{"compound": "diamond cubic Si", "space_group": "Fd-3m, No. 227", "system": "P(Si), 1 out of 32", "experiment": "undoped Si (Fd-3m): band gap 1.11 eV (300 K)", "method": "RPBE", "computed largest eigenvalue gap in the neighborhood of the Fermi level [eV]": 0.712, "computed ε(lowest unoccupied) − ε(highest occupied) [eV]": 0.000}